First-principles data

We ran DFT-PBEsol on rhombohedral Cd4Zn3S6Se (R3m, rhombohedral) (remark: doubtful) and found that its mean clamped-ion dielectric constant is 6.619 and its isotropically averaged refractive index n(λ → ∞) is 2.573.